DFT (PBEsol) predicts that triclinic As2Fe2SeTe (No. 2) has a mixing energy relative to FeAsTe and FeAsSe in the P21/c structure of 18.46 meV atom⁻¹.